First-principles data

cesium bismuth selenide Cs<sub>3</sub>Bi<sub>7</sub>Se<sub>12</sub> (Cm, monoclinic)
functional: DFT (r2SCAN)
density: 6.26 g cm⁻³
energy above the convex hull of competing phases: 2 meV atom⁻¹
cohesive energy: 2.92 eV/atom

SrCeO3 (R-3)
functional: DFT (r2SCAN)
density: 5.45 g cm⁻³
energy above the convex hull of competing phases: 51 meV atom⁻¹
cohesive energy: 6.26 eV/atom
observed: SrCeO3 (monoclinic perovskite): density 5.765 g/cm³ (theoretical density)

Na<sub>6</sub>ZnZr<sub>3</sub>Si<sub>2</sub>O<sub>24</sub>P<sub>4</sub> (P1, triclinic)
functional: r2SCAN+rVV10
density: 3.36 g cm⁻³
energy above the convex hull of competing phases: 43 meV atom⁻¹
cohesive energy: 5.76 eV/atom

borazane (Cmc2<sub>1</sub>, orthorhombic)
functional: r2SCAN+rVV10
density: 0.86 g cm⁻³
energy above the convex hull of competing phases: 47 meV atom⁻¹
cohesive energy: 3.45 eV/atom
observed: NH3BH3 (tetragonal (high-temperature), I4mm): density 0.74 g/cm³ (from X-ray cell)

MnHg<sub>7</sub>Cs<sub>8</sub>H<sub>8</sub>F<sub>48</sub> (Cm, monoclinic)
functional: DFT (r2SCAN)
density: 4.87 g cm⁻³
energy above the convex hull of competing phases: 5 meV atom⁻¹
cohesive energy: 2.83 eV/atom

Al<sub>7</sub>InLa<sub>7</sub>SbO<sub>24</sub> (P1, triclinic)
functional: r2SCANh
density: 6.55 g cm⁻³
energy above the convex hull of competing phases: 69 meV atom⁻¹

Ir<sub>2</sub>NbAl intermetallic (Fm-3m, cubic)
functional: DFT (r2SCAN)
density: 13.69 g cm⁻³
energy above the convex hull of competing phases: 274 meV atom⁻¹
cohesive energy: 6.67 eV/atom

Pr<sub>3</sub>Cu<sub>4</sub>Sn<sub>4</sub> intermetallic (Immm, orthorhombic)
functional: DFT (r2SCAN)
density: 7.84 g cm⁻³
energy above the convex hull of competing phases: -15 meV atom⁻¹
electronic DOS g(E<sub>F</sub>): 0.21 per eV per atom

silver copper tin sulfide Ag<sub>2</sub>CuSnS<sub>4</sub> (I-42m, tetragonal)
functional: r2SCAN+rVV10
density: 5.02 g cm⁻³
energy above the convex hull of competing phases: 43 meV atom⁻¹
cohesive energy: 3.57 eV/atom
electronic DOS g(E<sub>F</sub>): 0.63 per eV per atom

Pb7ZnSn24Te32 (R3m)
functional: HSEsol
density: 6.92 g cm⁻³
energy above the convex hull of competing phases: 14 meV atom⁻¹

Sr2Ca2Mg (I4/mmm)
functional: r2SCAN+rVV10
density: 2.17 g cm⁻³
energy above the convex hull of competing phases: 32 meV atom⁻¹
cohesive energy: 2.03 eV/atom
electronic DOS g(E<sub>F</sub>): 1.22 per eV per atom

Ho2TeS2 (P-3m1)
functional: DFT (r2SCAN)
density: 6.64 g cm⁻³
energy above the convex hull of competing phases: 29 meV atom⁻¹